Compound & Space group & System & Functional & Bi–Al nearest-neighbour bond length for charge +1 [Å] & Bismuth displacement from the lattice site in the +1 charge state [Å] & Bi–Al nearest-neighbour bond length for charge 0 [Å] & Bismuth displacement from the lattice site in the 0 charge state [Å] \\
\hline
zinc blende aluminum phosphide & F-43m, No. 216 & Bi incorporated on the P sublattice & DD-RSH-CAM & 2.62 & 0.09 & 2.58 & 0.00 \\